First-principles data

PBEsol predicts that MoGeSi [P4/nmm, tetragonal] has a mean atomic volume of 14.8 Å^3/atom.
LDA predicts that In4Al2P3Sb2As [R3, rhombohedral] (remark: doubtful: it includes the strain energy of another functional's geometry) has a ΔH_mix relative to In4Al2P3As3 (R3) and In4Al2P3Sb3 (R3) of 4.990 meV/atom.
SG4 gives the (001) InI2 surface [Pnna, orthorhombic] (film thickness 11.0 Å) (remark: doubtful: it includes the strain energy of another functional's geometry) a γ_surf of 0.00 J/m2.
PBEsol gives a neutral silver vacancy (site 1 of 2) in Ag4GeSb3Te8 [R-3m, rhombohedral] (supercell size: 32 atoms, reference: pure elements) a formation enthalpy of 0.13 eV.
LDA gives SnSiTe3 [C2/m, monoclinic] a calculated band gap of 0.00 eV.
r2SCAN predicts that La8AuZn2 [P-1] has an average DOS within approximately ±0.4 eV of the Fermi level of 1.043 states/eV per atom.
HSE06 gives Ba2YHfO6 [Fm-3m] (remark: doubtful: a missing or small moment may come from starting with too little spin, or none) an average DOS within approximately ±0.4 eV of the Fermi level of 0.615 states/eV per atom.
r2SCAN gives a barium dopant on an yttrium site in perovskite YVO3 [Pnma, orthorhombic] (x_Ba = 12.5%) a total magnetic moment per cell of 15 Bohr magnetons and a maximum site-projected spin moment of 1.559 Bohr magnetons.
PBEsol+DMFT predicts that the (110) surface of FePt4Pd [P4/mmm] (7.7 Å film) has a highest long-lived on-site d-electron moment in the paramagnetic (PM) phase of 2.935 Bohr magnetons and a highest instantaneous on-site magnetic moment of the d electrons of 3.071 Bohr magnetons.
r2SCAN predicts that a neutral strontium vacancy in SrNi3Si2 [P6_3/mmc, hexagonal] (supercell size: 36 atoms) has an avg. 1NN radial relaxation around the defect (+ outward, − inward) of -0.005 Å and a largest displacement magnitude among host-lattice atoms of 0.083 Å.
TM predicts that CaTiIrGa [F-43m, cubic] has a harmonic average of the effective mass of holes over crystal directions of 1.078 m₀.
HSE06+D3(BJ) predicts that a neutral barium vacancy in Ba2Bi2Se5 [P-3m1, trigonal] (supercell size: 36 atoms) has a calculated largest spacing between adjacent energy levels near the Fermi level of 1.106 eV and a calculated occupied-unoccupied gap of 0.100 eV.
SevenNet-l3i5 (machine-learned potential) predicts that P substituting for Te in NiTe [R3m] (1 in 15) has a substitution energy E_sub of -0.47 eV.
r2SCAN predicts that an arsenic dopant on a titanium site (site 2 of 2) in D024 TiPd3 (x_As = 25%) has an average DOS within approximately ±0.4 eV of the Fermi level of 0.488 states/eV per atom.
HSE12s gives the (001) PtPd2Cu surface [Cmcm, orthorhombic] (film thickness 7.6 Å) a work function of 5.23 eV.
r2SCAN gives an antimony dopant on a germanium site in Sc4Ge2O [I4/mmm, tetragonal] (substitution level 1/10) an average DOS within approximately ±0.4 eV of the Fermi level of 0.750 states/eV per atom.
rVV10 gives a neutral S vacancy (site 3 of 5) in TiSn3S5Se3 [P1] (24-atom cell) an average DOS within approximately ±0.4 eV of the Fermi level of 0.296 states/eV per atom.
HSEsol gives the (001) AgBS2 surface [C2/c, monoclinic] (film thickness 9.2 Å) a calculated smallest valence-to-conduction band gap at the same k-point of 2.753 eV.
PBEsol gives MgIn2VO6 [R3, rhombohedral] an average DOS within approximately ±0.4 eV of the Fermi level of 0.347 states/eV per atom, a spin polarization near EF of 97.37 % and a maximum site-projected spin moment of 0.819 Bohr magnetons.
r2SCAN predicts that a niobium dopant on a cadmium site in hexagonal CdSe (x_Nb = 12.5%) has a unit-cell parameter a of 4.367 Å, a unit cell dimension c of 7.046 Å, a mean distance between the dopant and its 4 nearest neighbours of 2.582 Å and a change in average atomic volume of 0.528 %.
HSE06 gives LaAu2GaSi [P4/nmm] (remark: doubtful: it includes the strain energy of another functional's geometry) a formation energy of -0.75 eV atom⁻¹.
CAM-B3LYP gives a neutral iodine interstitial in Y6RuI10 [P-1, triclinic] (supercell size: 34 atoms) a total magnetic moment per cell of 3 Bohr magnetons and a maximum site-projected spin moment of 0.331 Bohr magnetons.
HSE06 gives a neutral Mg vacancy in Mg2Pd5Au5 [C2/m] (36-atom cell, from the pure elements) (remark: doubtful: it includes the strain energy of another functional's geometry) a formation enthalpy of 2.99 eV.
PBEsol predicts that the (100) SrCa2Ga2 surface [I4/mmm, tetragonal] (film thickness 14.5 Å) has an average DOS within approximately ±0.2 eV of the Fermi level of 0.878 states/eV per atom.
WC+SOC predicts that La2Pt2Mg [P4/mbm, tetragonal] has a calculated band gap of 0.00 eV.
HSE06 predicts that the (110) BaCd surface [Pm-3m, cubic] (film thickness 8.8 Å) has a calculated band gap of 0.00 eV.
HSE06+D3(BJ) predicts that a neutral tellurium vacancy (site 3 of 4) in ordered Hf0.6Zr0.4S1.2Te0.8 [P1, triclinic] (supercell size: 30 atoms, reference: pure elements) (remark: doubtful: it includes the strain energy of another functional's geometry) has a formation enthalpy of 3.53 eV.
PET-OMAD-S (machine-learned potential) predicts that a neutral aluminum vacancy in LaInAl [P-6m2, hexagonal] (supercell size: 36 atoms, reference: pure elements) (remark: doubtful: the cell's symmetry or starting geometry may have kept it from a lower structure) has a formation enthalpy of 0.03 eV.
EAM (force field) predicts that TaCu5 [P4/mmm] has a mean atomic volume of 12.7 Å^3/atom.
PBEsol gives the (11-20) HgGeSe surface [P3m1, trigonal] (film thickness 9.8 Å) a calculated band gap of 0.69 eV.
HSE06 gives Te substituting for Br (next to 2 K, 3 Rb and 1 Tl) in Rb2KTlBr4 [P2/m] (1 in 16) a substitution energy E_sub of 2.88 eV.
PBEsol gives a hafnium dopant on a niobium site in NbPd2Al3 [P4/mmm, tetragonal] (substitution level 1/4) a substitution energy E_sub of -0.30 eV.